First-principles data

| formula | system | functional | remark | bond dissociation energy (BDE) at 0 K [eV] |
|---|---|---|---|---|
| gas-phase dissociation Pd(allyl)(OH) → Pd(OH) + allyl | - | B2GP-PLYP-D3(BJ)//ωB97X-D3(BJ) | not checked against measurements | 3.08 |
| gas-phase dissociation InH2(OiPr) → InH(OiPr) + H | - | ωB97M-V//ωB97X-D3(BJ) | not checked against measurements | 2.97 |
| gas-phase dissociation ZrCl3(acac) → ZrCl2(acac) + Cl | acac: acetylacetonato | ωB97M-V//ωB97X-D3(BJ) | not checked against measurements | 4.32 |
| gas-phase dissociation Zr(MeCp)2(OMe) → Zr(MeCp)(OMe) + MeCp | - | ωB97M-V//ωB97X-D3(BJ) | not checked against measurements | 4.50 |
| the gas-phase dissociation SnCl2(C2H4) → SnCl2 + C2H4 | - | PBE0-D3(BJ)//ωB97X-D3(BJ) | not checked against measurements | 0.38 |
| the gas-phase dissociation MoCl(NH2) → MoCl + NH2 | - | r2SCAN-D4//ωB97X-D3(BJ) | not checked against measurements | 3.29 |
| gas-phase atomization of TeO to Te + O | - | PBE0-D3(BJ)//ωB97X-D3(BJ) | not checked against measurements | 3.68 |
| gas-phase dissociation InMe2(PH3) → InMe(PH3) + CH3 | - | r2SCAN-D4//ωB97X-D3(BJ) | not checked against measurements | 1.18 |
| removal of one oxygen atom from an isolated CrOCl4 molecule to leave CrCl4 | - | PBE0-D3(BJ)//ωB97X-D3(BJ) | not checked against measurements | 1.94 |
| gas-phase dissociation GaEt2 → GaEt + C2H5 | - | ωB97M-V//ωB97X-D3(BJ) | not checked against measurements | 1.19 |
| gas-phase dissociation InH3(SMe2) → InH3 + Me2S | - | r2SCAN-D4//ωB97X-D3(BJ) | not checked against measurements | 0.71 |
| gas-phase dissociation NEt → C2H5 + N | parent molecule: ethylnitrene | ωB97M-V//ωB97X-D3(BJ) | not checked against measurements | 3.19 |
| the gas-phase dissociation Si(SiH3)F → Si(SiH3) + F | - | r2SCAN-D4//ωB97X-D3(BJ) | not checked against measurements | 5.87 |
| removal of one oxygen atom from an isolated MoO2F2 molecule to leave MoOF2 | - | B2GP-PLYP-D3(BJ)//ωB97X-D3(BJ) | not checked against measurements | 6.62 |
| gas-phase dissociation GeH2Et2 → GeH2Et + C2H5 | - | r2SCAN-D4//ωB97X-D3(BJ) | not checked against measurements | 2.90 |
| gas-phase dissociation Si(OMe)3(OPh) → Si(OMe)2(OPh) + OCH3 | - | B2GP-PLYP-D3(BJ)//ωB97X-D3(BJ) | not checked against measurements | 5.32 |